DFT results

According to DFT (r2SCAN), the (100) facet of SrCuSeF (P4/nmm) (8.0 Å thick layer) has an ionization potential of 3.82 eV. At the DFT (r2SCAN) level, a (110) film of Cs2NaTiCl6 (slab thickness of about 11 Å) shows an ionization potential of 4.61 eV. At the DFT (LDA) level, the (100) facet of theta-Al2O3 (17.2 Å thick layer) shows an ionization potential of 7.07 eV. According to hybrid DFT (HSE06), the V_Ga^{×} defect (next to 1 In and 3 Te) in a sheet of In2GaTeSe2 (36-atom supercell) (remark: doubtful) has an ionization potential of 5.73 eV. At the hybrid DFT (HSE06) level, the (001) facet of CsBH4 (F-43m) (7.2 Å thick layer) shows an ionization potential of 7.29 eV. According to hybrid DFT (HSE06), the (010) facet of monoclinic double perovskite Sr2InNbO6 (8.6 Å thick layer) has an ionization potential of 6.66 eV. According to sX-LDA, the (010) facet of Pb2HgO2Cl2 (C2/m) (5.8 Å thick layer) has an ionization potential of 6.54 eV. According to DFT (r2SCAN), a neutral Cl vacancy (1-fold site) in a sheet of AgAuCl4 (36-atom cell) has an ionization potential of 6.94 eV. At the PBEsol+D3(BJ) level, a sheet of At (Cmce) (2 layers) shows an ionization potential of 5.75 eV. According to hybrid DFT (HSE06), a (100) film of SrO2 (thickness ~10 Å, S replacing the outermost O atoms) has an ionization potential of 5.95 eV. At the hybrid DFT (HSE06) level, the (001) surface of SrY2F8 (C2) (15.4 Å film) shows an ionization potential of 9.48 eV. According to r2SCAN+D3(BJ), a sheet of VPt4S3Se7 (Cm) (2-layer-thick film) (remark: doubtful) has an ionization potential of 5.24 eV. According to MS-B86bl, the (001) facet of L-Mg2NF (7.5 Å thick layer) has an ionization potential of 3.85 eV. At the TM level, the (100) facet of SrAl2TiO6 (C2/c) (7.8 Å thick layer) shows an ionization potential of 6.93 eV. At the DFT (LDA) level, a sheet of Pd2Se3 (Cmcm) (1-layer-thick film) shows an ionization potential of 4.89 eV. At the hybrid DFT (HSE06) level, the (010) facet of Pb5HgTe6 (C2/m) (6.8 Å thick layer) shows an ionization potential of 4.50 eV. According to TASK, the (100) facet of Cs2PbBr4 (C2/m) (12.5 Å thick layer) has an ionization potential of 5.71 eV. At the DFT (LDA) level, a sheet of In5Ga3Te4Se4 (Cm) (1-layer-thick film) (remark: doubtful) shows an ionization potential of 5.28 eV. At the rVV10 level, a sheet of InGa5Se2S4 (Cm) (2-layer-thick film) (remark: doubtful) shows an ionization potential of 6.10 eV. According to DFT (r2SCAN), the (11-20) surface of KN3 (R-3m) (10.3 Å film) has an ionization potential of 4.91 eV. According to BLYP, the (11-20) facet of KTlCl2 (R3m) (10.8 Å thick layer) has an ionization potential of 5.46 eV. At the hybrid DFT (HSE06) level, the (010) facet of SrSn2Te3 (Immm) (9.6 Å thick layer) shows an ionization potential of 4.40 eV. At the r2SCAN+D3(BJ)-ATM level, the (110) surface of thortveitite-type Sc2Ge2O7 (C2/m) (15.4 Å film) shows an ionization potential of 7.61 eV. At the N12 level, the (101) facet of La2Hf2O5Se2 (I4/mmm) (12.0 Å thick layer) shows an ionization potential of 3.78 eV.